Calculated properties

Within rev-vdW-DF2 on r2SCAN+rVV10 geometries, the reaction Si-Si + HCl → Si-Cl + H-Si of one molecule with one Si-Si bond in x = 1.5 composition of a-SiOₓ modeled by Si44O66 (at one 2.37 Å bond picked as typical, with the attacked Si bonded to 3 O and 1 Si, and the leaving Si to 2 O and 2 Si at angles of 99°, 109° and 117° to the bond) (remark: not checked against measurements; the glass is a bond-switching model) is found to have an encounter complex energy relative to the infinitely separated molecule and glass of 0.86 eV.
the aqueous conversion of [Zr(C2H3O2)2(H2O)4]²⁺ (dodecahedral, singlet, ligand bound by 4 carboxyl O) to [Zr(C2H3O2)2(H2O)5]²⁺ (tricapped trigonal prismatic, singlet, ligand bound by 4 carboxyl O) (balanced by liquid water; ligand, in any protonation state: acetate) was studied in PBE0-D3(BJ)/SMD//B3LYP-D4 with no outer waters (remark: not checked against measurements), where its standard Gibbs energy change at 25 °C equals 21.9 kJ mol⁻¹.
The (La_Zr + H_i) complex in m-zirconia (in its lowest form at each charge) was studied in hybrid DFT (HSE06) (remark: not checked against measurements), where its ΔEf (q = -2, EF = E_VBM) at a hydrostatic volume change ΔV/V0 = -1.5% equals 282 meV, its ΔEf (q = -2, EF = E_VBM) at a hydrostatic volume change ΔV/V0 = +1.5% equals -251 meV, its change in defect formation energy at +2% biaxial strain in the (001) plane for charge state -2, with the Fermi level at the VBM equals -504 meV, its change in defect formation energy at -1% strain under uniaxial stress along [100], charge state -2, Fermi level at the VBM equals 110 meV and its change in defect formation energy at +1% strain under uniaxial stress along [100], charge state -2, Fermi level at the VBM equals -115 meV.
Vacancy-assisted Mn migration in divanadium nitride (P-31m) (on V's site, paired with a vacancy of V) was studied in optB86b-vdW on r2SCAN geometries (remark: not checked against measurements), where its Eb(solute–vacancy), with Eb > 0 for attraction equals 0.27 eV.
Within r2SCAN+rVV10, the band of the C-H stretch of CH bonded to two C and N (2 modes per cell) at the reacting site after the step SiH3(NiPr2) → SiH3* + NiPr2* on bare ruthenium (0001) substrate (1.0 nm² cell) (remark: such values missed their lab check in r2SCAN+rVV10; the product may have lower forms) is found to have a harmonic band position averaged over modes with intensities as weights of 2691 cm^-1, an anharmonic vibrational frequency in the Morse approximation of 2511 cm^-1 and a harmonic wavenumber after deuteration (H → D) of 1977 cm^-1.
Within DFT (r2SCAN), an O atom (bonded to 4 In; 3.41 Å from the defect) at an O vacancy (charge +2; the missing O was bonded to 3 In; nearest metals In at 2.2 Å, In at 2.4 Å, In at 2.6 Å, In at 3.0 Å and In at 3.4 Å) in glassy In2O3 (remark: such values missed their lab check; a learned potential made the glass) is found to have a ¹⁷O C_Q of -2.50 MHz and a quadrupolar asymmetry parameter ηQ of 0.80.
The etch step (*O)2SiF2 + Cl(g) → (*O)SiClF2 + *O• (Cl• breaking the Si-O back bond, from the Si side) on α-quartz SiO2(0001) surface with a coverage of 9.7 F per nm² (1.44 nm² cell) was studied in r2SCAN+rVV10 (remark: this method missed its lab check on barriers; semilocal DFT tends to lower or remove radicals' barriers), where its intrinsic activation energy (relative to the adsorbed reactant) equals 1.40 eV, its barrier height for the reverse reaction equals 0.21 eV and its overall activation energy, taken as the largest climb from any state to a later one equals 1.40 eV.
Within r2SCAN+rVV10, the reaction AlCl3(g) → AlCl2* + Cl* (dissociative adsorption; the two halves go to the two atoms of one dimer) at whichever two nearby dimer atoms give the lowest path (bare Ge and bare Ge) on clean Ge(001)-2×1 (2.56 nm² cell) (remark: not checked against measurements) is found to have a reactant adsorption energy (negative if bound) of -1.78 eV, a ΔE_rxn from the separated reactants to the product of -1.26 eV and a reaction energy at the most stable site found, from separated reactants to product of -1.42 eV.